First-principles data

Q: What does PBE+D3(BJ) give for AlIn3Ga2Se4S2 in Cm?
A: The electron effective mass m* is 0.15 mₑ.

Q: What does r²SCAN give for neutral Vac_S (6-fold site) in V3S4 in P6_3/m (28-atom cell)?
A: The average DOS within approximately ±0.4 eV of the Fermi level is 0.536 states/eV per atom.

Q: What does GGA-PBE give for N_C in WMoCSi in Pmm2 (under +0.5% of biaxial strain in the (100) plane (on the ordered crystal's own axes), 25% N)?
A: The average DOS within approximately ±0.4 eV of the Fermi level is 0.442 states/eV per atom.

Q: What does GGA-PBE give for Nb2SiC in P4/mmm?
A: The atomic volume is 14.2 Å³/atom.